First-principles data

At the r2SCAN+D3 level, IrBa<sub>3</sub> (P6<sub>3</sub>/mcm) shows a calculated density of 5.11 g/cm³, an energy above the convex hull of competing phases of 47 meV/atom and a density of states at the Fermi level of 0.69 per eV per atom.

According to r2SCAN, Ga<sub>2</sub>Pt<sub>5</sub>Si<sub>8</sub> (I4/m) has a calculated density of 9.20 g/cm³, an energy above the convex hull of competing phases of -5 meV/atom, a cohesive energy of 5.28 eV/atom and a density of states at the Fermi level of 0.18 per eV per atom.

At the HSE06 level, Zr3Ru12AlC4 (P4/mmm) shows a calculated density of 9.93 g/cm³ and an energy above the convex hull of competing phases of 25 meV/atom.

According to r2SCAN+rVV10, BeBa<sub>2</sub>SiO<sub>2</sub>N<sub>2</sub> (Pmna) has a calculated density of 5.52 g/cm³, an energy above the convex hull of competing phases of 11 meV/atom and a cohesive energy of 5.76 eV/atom.

According to r2SCAN, Al<sub>8</sub>Pt<sub>4</sub>LiCs (R-3m) has a calculated density of 7.00 g/cm³, a cohesive energy of 4.67 eV/atom and a density of states at the Fermi level of 0.364 per eV per atom.

According to r2SCAN, inverse spinel nickel ferrite (Imma) has a calculated density of 5.44 g/cm³, an energy above the convex hull of competing phases of -42 meV/atom and a cohesive energy of 5.19 eV/atom. As measured, NiFe2O4 (spinel, Fd-3m) has a density of 5.38 g/cm³ (X-ray density).

According to r2SCAN, ScCo2Si (Cmcm) has a calculated density of 5.83 g/cm³, an energy above the convex hull of competing phases of 80 meV/atom, a cohesive energy of 5.05 eV/atom and a density of states at the Fermi level of 0.52 per eV per atom.

At the r2SCAN level, Pb2Ti3O8 (Pbam) shows a calculated density of 4.81 g/cm³, an energy above the convex hull of competing phases of 63 meV/atom and a cohesive energy of 5.93 eV/atom.

According to r2SCAN+U+rVV10, Cr11O15Cl3 (R-3) has a calculated density of 4.83 g/cm³ and an energy above the convex hull of competing phases of 78 meV/atom.

According to r2SCAN+rVV10, CdHg<sub>2</sub>MgSe<sub>4</sub> (I-42m) has a calculated density of 6.32 g/cm³, an energy above the convex hull of competing phases of 28 meV/atom and a cohesive energy of 2.58 eV/atom.

At the r2SCAN level, Co8Si15As (F-43m) (no spin) shows a calculated density of 5.30 g/cm³, a cohesive energy of 4.98 eV/atom and a density of states at the Fermi level of 0.314 per eV per atom.

According to r2SCAN+rVV10, In<sub>7</sub>GeCAs<sub>7</sub>S<sub>32</sub> (P1) (ISPIN = 1) has a calculated density of 3.43 g/cm³ and a cohesive energy of 3.38 eV/atom.